Simulation summary

ThAl2Pt [Cmcm] was studied in MACE-MPA-0 (machine-learned potential) (remark: doubtful: the cell and its end members may not have kept one structure), where its mixing energy relative to ThPt3 and ThAl3 in the P63/mmc structure equals -193.6 meV atom⁻¹.